[rev-vdW-DF2//r2SCAN+rVV10] SiH2I2 adsorbed on amorphous SiO2 with 4.1 Si-CH3 per nm², coverage 0.69 per nm², intact (remark: not checked against measurements; one small patch, and a learned potential made the glass): ΔE_ads (negative means binding) = -0.49 eV
[r2SCAN+rVV10//rev-vdW-DF2] AlClI2 on Al-terminated θ-CuAl2(001) (remark: the same calculation in rev-vdW-DF2 missed its lab check): binding energy to the surface (negative if bound) = -2.07 eV, reaction energy to form it from solid aluminum and gaseous HCl, HI and H2 = -4.99 eV
[rev-vdW-DF2] SiMe4 adsorbed on bare Ir(111), coverage 0.98 per nm², intact (remark: the same calculation in r2SCAN+rVV10 missed its lab check): ΔE_ads (negative means binding) = -0.44 eV
[optB88-vdW//rev-vdW-DF2] Mo(CH2CHCHCH2)3 adsorbed on Mo(110) (remark: the same calculation in rev-vdW-DF2 missed its lab check; some starts fell apart, so it may be short-lived): binding energy to the surface (negative if bound) = -5.70 eV, formation energy relative to Mo(s), CH4(g) and H2(g) = 8.08 eV
[RPBE-D3//r2SCAN+rVV10] HCl adsorbed on a freestanding graphene sheet, intact molecule, surface coverage 0.77 nm^-2 (remark: not checked against measurements): ΔE_ads (negative means binding) = -0.18 eV
[rev-vdW-DF2//r2SCAN+rVV10] CF4 adsorbate on a hydroxylated monoclinic HfO2(-111) surface with terminal and bridging OH coverages of 2.3 and 2.3 per nm², respectively, intact molecule, surface coverage 0.76 nm^-2 (remark: not checked against measurements): ΔE_ads (negative means binding) = -0.24 eV
[RPBE-D3//r2SCAN+rVV10] AlMe2Cl on clean GaSb(110), intact molecule, surface coverage 0.63 nm^-2 (remark: the same calculation in r2SCAN+rVV10 missed its lab check; counts from the monomer, though the vapour can be largely dimers): ΔE_ads (negative means binding) = -1.14 eV
[optB88-vdW//rev-vdW-DF2] SiF3N(CH3)2 adsorbed on Mo/Si-terminated tetragonal MoSi2(110) (remark: the same calculation in rev-vdW-DF2 missed its lab check): binding energy to the surface (negative if bound) = -0.82 eV, formation energy with gas-phase CH4, NH3, SiH4, HF and H2 molecules as reference = -3.60 eV
[r2SCAN+rVV10//rev-vdW-DF2] Co(CO)4(ads) on CoAl(110) with Al/Co termination (remark: the same calculation in rev-vdW-DF2 missed its lab check; some starts fell apart, so it may be short-lived; the slab's lower magnetic state isn't used): binding energy to the surface (negative if bound) = -4.07 eV, reaction energy to form it from solid cobalt and gaseous CH4, H2O and H2 = 5.75 eV
[rev-vdW-DF2//r2SCAN+rVV10] H2O adsorbed on β-Si3N4(0001) with 6.0 Cl and 6.0 NH per nm², coverage 0.67 per nm², intact (remark: not checked against measurements; at best metastable, as a reacted form is lower in r2SCAN+rVV10): ΔE_ads (negative means binding) = -0.13 eV
[rev-vdW-DF2] SiH3Br/C54-TiSi2(111) (Si-terminated, Si precoverage 17.6 nm⁻²), in-plane cell area 1.36 nm² (remark: this method missed its lab check on clean surfaces; the surface itself rearranges; the layer rearranges into a lower form than its reference; the layer has a lower arrangement that the search missed; the search may have missed a lower arrangement of the layer): binding energy to the surface (negative if bound) = -0.44 eV
[rev-vdW-DF2//r2SCAN+rVV10] imidazole adsorbed on Si0.5Ge0.5(100)-(2×1), with one H on each dimer atom, intact molecule, surface coverage 0.82 nm^-2 (remark: not checked against measurements; one random arrangement of the alloy): ΔE_ads (negative means binding) = -0.33 eV